First-principles data

| Crystal | System | Method | Remark | Calculated mean position of the minority-spin Be p level in the band gap with respect to the valence band top [eV] | Calculated lower edge of the minority-spin Be p in-gap level relative to the valence band maximum [eV] | Calculated upper edge of the minority-spin Be p in-gap level relative to the VBM [eV] | Filling of the minority-spin beryllium p level in the gap [%] | Be site projection of the spin-minority Be p-derived gap state [%] |
|---|---|---|---|---|---|---|---|---|
| zinc-blende SiC (3C, F-43m) with 3.12% Be substitution on the C sublattice (1.5×10²¹ dopants/cm³) | ordered neutral dopants, r2SCAN lattice parameters of the pristine host, site symmetry -42m, spin-orbit coupling neglected | LAK on r2SCAN geometries | not checked against measurements; another form is close in energy, and other methods may prefer it; the valence band edge is ill-defined | 1.68 | 1.46 | 1.90 | 0.0 | 26 |